formula, space group, system, theory, remark, result
MgHg2S3, Cmc21, -, PET-OMat-S (machine-learned potential), -, Hill shear modulus 17.09 GPa; Hill-averaged Young's modulus 46.08 GPa; ν_VRH 0.348; polycrystalline longitudinal elastic wave velocity v_l 3.608 km/s; shear sound speed (polycrystalline) 1.740 km/s; θ_D from elastic constants 197.6 K
ScRhCoIn, F-43m, -, r2SCAN, -, lattice parameter a 6.288 Å
LiPd2Pt, #65, -, PBEsol+DMFT, -, largest long-lived d-shell local moment in the paramagnetic state 0.058 μ_B; largest instantaneous d-shell magnetic moment 0.714 μ_B; quasiparticle mass enhancement factor m*/m_b 1.071
Co5FePd2, #156, -, PBEsol, -, incompressibility 222 GPa
modified spinel zinc orthosilicate, -, "Ge substituting for Si (GeSi), 1 in 4", BEEF-vdW, doubtful: it includes the strain energy of another functional's geometry, ΔE_sub 3.18 eV
Ba2Bi5Ge, #107, "neutral Bi vacancy (VBi) (12-fold site), 32-atom cell", GAM, -, density of states N(E) averaged over approximately E_F ± 0.4 eV 0.513 states/eV per atom
Ba2Cu4Ge3Sn, #21, "Bi substituting for Ge (BiGe) (4-fold site), 1 in 9", HSE06, -, density of states N(E) averaged over approximately E_F ± 0.4 eV 0.429 states/eV per atom
In2SeTe, #166, "S substituting for Se (SSe), 1 in 7", r2SCAN, -, density of states N(E) averaged over approximately E_F ± 0.4 eV 0.460 states/eV per atom
MoSi2Zr2, #127, "neutral Mo vacancy (VMo), 30-atom cell, from the pure elements", LDA, doubtful: it includes the strain energy of another functional's geometry, E_form 2.49 eV
RhCo, P3m1, -, PBEsol, -, stiffness matrix element C13 154.8 GPa; stiffness matrix element C33 454.0 GPa; stiffness matrix element C44 91.84 GPa; maximum site-projected spin moment 1.888 μ_B; ν_VRH 0.299
CrF6LiSr, #149, "neutral interstitial F (F_i), 27-atom cell, from the pure elements", r2SCAN, -, E_form -0.56 eV
AlCuMnPt, -, "(110)-oriented film, about 11 Å thick, with In for the outermost Al", HISS, -, net magnetization 1.13 Bohr magnetons per atom